V$_5$Ga$_3$ (100) [I$\bar{4}$m2] (3.6 Å slab) was studied in r2SCAN, where its work function Φ equals 4.18 eV.
V$_5$Co (010) [Cmmm] (6.1 Å slab) was studied in LDA, where its work function Φ equals 4.59 eV.
Within LDA, Cs$_2$IrClBr$_5$ (100) [I4mm] (14.7 Å slab) is found to have a work function Φ of 6.01 eV.
The (010) surface of Sc6Ir5Pt [Cmmm] (19.9 Å film) was studied in LDA, where its work function Φ equals 3.84 eV.
Mg$_3$AgCu$_2$ (110) [P4/mmm] (8.8 Å slab) was studied in LDA, where its work function Φ equals 4.03 eV.
Within HSE06, the (10-10) surface of Sc3Pt4In [R-3m] (5.3 Å film) is found to have a work function Φ of 3.69 eV.
A freestanding sheet of tolbachite (copper(II) chloride) (5-layer slab) was studied in rev-vdW-DF2, where its work function Φ equals 6.73 eV.
The (10-10) surface of InBiO2 [P63/mmc] (14.5 Å film) was studied in r2SCAN+D3(BJ), where its work function Φ equals 4.12 eV.
Within LDA, MgHf$_2$Ni$_4$Al (10$\bar{1}$0) [P$\bar{3}$m1] (3.6 Å slab) is found to have a work function Φ of 3.62 eV.
Within r2SCAN, SrPtIn$_4$ (110) [Cmcm] (4.4 Å slab) is found to have a work function Φ of 3.74 eV.
A thin (100)-oriented layer of LaRhPdSbAs (~9 Å thick, indexed on the ordered crystal's axes) was studied in WC, where its work function Φ equals 4.15 eV.
Ba$_2$Cd (110) [I4/mmm] (11.9 Å slab) was studied in HSE06, where its work function Φ equals 2.49 eV.
YWO$_4$ (010) [C2/c] (5.5 Å slab) was studied in HISS (remark: doubtful: the cell's symmetry or starting geometry may have kept it from a lower structure), where its work function Φ equals 3.80 eV.
Within optB88-vdW, the (11-20) surface of TiNb3CN3 [R3m] (7.7 Å film) is found to have a work function Φ of 3.95 eV.
Within HISS, Hf$_4$Fe (100) [I4/m] (11.5 Å slab) is found to have a work function Φ of 3.65 eV.
Pd$_5$Cu$_2$Sb (100) [I4/mmm] (10.1 Å slab) was studied in r2SCAN, where its work function Φ equals 4.65 eV.